Calculated properties

MACE-MPA-0 (machine-learned potential) run on Zr3SrBa2O9 (P63/mmc, #194) finished: cell volume per atom = 16 Å3/atom
OFR2 run on Ag3CuNi (Cm, #8), P = 16 GPa finished: cell volume per atom = 13 Å3/atom
DFT-HSE06 run on TaCuO3 (R-3c, #167) finished: cell volume per atom = 11 Å3/atom
DFT-HSE06 run on CdAg2I4 (I-42m, #121), biaxial ε∥ = +2.4%, (100) plane finished: cell volume per atom = 41 Å3/atom